Task: estimate the r2SCAN ΔSCF on r2SCAN+rVV10 geometries result for a surface Zn atom (bonded to 3 O, and to Cl of the adsorbate; 1.4 Å below the adsorbate-free surface's top heavy atom) beside reacted Cl2 (split into Cl (on Zn) and Cl (on O and Zn)) on hydroxylated wurtzite ZnO(0001) with a bridging OH density of 5.6 × 10¹⁴ cm⁻² (θ = 0.92 nm⁻²) (remark: its lab check passed, but had no case like this; the slab has an unscreened polarization field; the slab's own field lowers the top's lines by roughly 0.2 eV against the substrate's; other products may be lower).
Answer: XPS chemical shift of Zn 2p3/2 from the substrate component 0.43 eV and Zn 2p3/2 CLS in the initial-state approximation, relative to the substrate peak 0.36 eV